DFT results

At the r²SCAN level, Ba3CoON2 (space group P4/mmm) shows an elastic constant (C11) of 97.1 GPa, an elastic constant (C12) of 42.0 GPa, an elastic constant (C13) of 45.8 GPa, an elastic constant (C33) of 142 GPa, an elastic constant (C44) of 25.6 GPa and an elastic constant (C66) of 39.2 GPa. According to r2SCAN+rVV10, C4H12CuN10O2 (space group P21/c) has an elastic constant (C11) of 27.8 GPa, an elastic constant (C12) of 11.7 GPa, an elastic constant (C13) of 11.7 GPa, an elastic constant (C22) of 33.7 GPa, an elastic constant (C23) of 26.9 GPa and an elastic constant (C33) of 57.8 GPa. According to r²SCAN, V2Cu (space group P21/m) has an elastic constant (C11) of 259 GPa, an elastic constant (C12) of 94.7 GPa, an elastic constant (C13) of 118 GPa, an elastic constant (C22) of 285 GPa, an elastic constant (C23) of 101 GPa and an elastic constant (C33) of 276 GPa. At the r²SCAN level, Mo2RhPt6 (space group C2/m) shows an elastic constant (C44) of 157 GPa, an elastic constant (C55) of 110 GPa, an elastic constant (C66) of 160 GPa, an elastic constant (C15) of 39.4 GPa, an elastic constant (C25) of 0.9 GPa and an elastic constant (C35) of -37.6 GPa. At the r2SCAN+rVV10 level, CuPSe4 (space group C2/c) shows an elastic constant (C11) of 88.8 GPa, an elastic constant (C12) of 9.6 GPa, an elastic constant (C13) of 20.6 GPa, an elastic constant (C22) of 14.2 GPa, an elastic constant (C23) of 9.1 GPa and an elastic constant (C33) of 20.2 GPa. According to r²SCAN, Zr3Pt4Si4 (space group Immm) has an elastic constant (C44) of 93.7 GPa, an elastic constant (C55) of 94.3 GPa and an elastic constant (C66) of 103 GPa. According to r²SCAN, ruthenium monosilicide (space group Pnma) has an elastic constant (C11) of 431 GPa, an elastic constant (C12) of 167 GPa, an elastic constant (C13) of 182 GPa, an elastic constant (C22) of 303 GPa, an elastic constant (C23) of 148 GPa and an elastic constant (C33) of 457 GPa. At the r²SCAN level, Ba4AlSbO8 (space group Cmmm) shows an elastic constant (C44) of 41.4 GPa, an elastic constant (C55) of 43.8 GPa and an elastic constant (C66) of 40.5 GPa. At the r²SCAN level, NbMnGe (space group Pnma) shows an elastic constant (C11) of 264 GPa, an elastic constant (C12) of 117 GPa, an elastic constant (C13) of 64.5 GPa, an elastic constant (C22) of 205 GPa, an elastic constant (C23) of 86.5 GPa and an elastic constant (C33) of 258 GPa. At the r2SCAN+rVV10 level, C15H12CdN4O4 (space group P-1) shows an elastic constant (C45) of 6.1 GPa, an elastic constant (C46) of 2.5 GPa and an elastic constant (C56) of 5.5 GPa. At the r2SCAN+U level, MnSnF4 (space group C2/c) shows an elastic constant (C46) of 2.5 GPa. According to r²SCAN, ZrRh2 (space group Pnma) has an elastic constant (C44) of 54.9 GPa, an elastic constant (C55) of 50.2 GPa and an elastic constant (C66) of 58.5 GPa.